Computed values

compound, theory, remark, result
the gas-phase reaction PH2(NHtBu) → PH2(NH2) + Me2C=CH2, ωB97M-V//PBE0-D3(BJ), not checked against measurements, reaction enthalpy at 298 K 70.7 kJ/mol; Gibbs energy of reaction at 298 K and 1 bar 17 kJ/mol; Gibbs energy of reaction at 500 K and 1 bar -19 kJ/mol; Gibbs energy of reaction at 700 K and 1 bar -55 kJ/mol
gas-phase reaction Al(C2H5)I2 → AlI2 + C2H5, rev-vdW-DF2//PBE0-D3(BJ), not checked against measurements, reaction enthalpy at 298 K 286.6 kJ/mol
the gas-phase reaction Al(N(CH3)2)2I → Al(N(CH3)2)I + N(CH3)2, r²SCAN+rVV10//PBE0-D3(BJ), not checked against measurements, reaction enthalpy at 298 K 341.3 kJ/mol
gas-phase reaction SiMe(NMe2)3 + NH3 → SiMe(NH2)(NMe2)2 + HNMe2, CCSD(T)//PBE0-D3(BJ), not checked against measurements, reaction enthalpy at 298 K 6.4 kJ/mol
gas-phase reaction AlH(CH3)Cl → AlH(CH3) + Cl, optB88-vdW//PBE0-D3(BJ), not checked against measurements, reaction enthalpy at 298 K 488.8 kJ/mol
gas-phase reaction Sc(OiPr)3 + H2O → Sc(OH)(OiPr)2 + iPrOH, ωB97M-V//PBE0-D3(BJ), not checked against measurements, reaction enthalpy at 298 K 7.2 kJ/mol; Gibbs energy of reaction at 298 K and 1 bar -2 kJ/mol; Gibbs energy of reaction at 500 K and 1 bar -10 kJ/mol; Gibbs energy of reaction at 700 K and 1 bar -20 kJ/mol
gas-phase reaction SiBr(CH3)3 → C2H6 + SiBrCH3, PBE0-D3(BJ), not checked against measurements, reaction enthalpy at 298 K 250.9 kJ/mol; reaction entropy at 298 K and 1 bar 162 J/(mol K)
gas-phase reaction BiH2(OSiMe3) → BiH + SiMe3(OH), ωB97M-V//PBE0-D3(BJ), not checked against measurements; spin-orbit coupling is treated only roughly, reaction enthalpy at 298 K 7.9 kJ/mol; Gibbs energy of reaction at 298 K and 1 bar -33 kJ/mol; Gibbs energy of reaction at 500 K and 1 bar -63 kJ/mol; Gibbs energy of reaction at 700 K and 1 bar -92 kJ/mol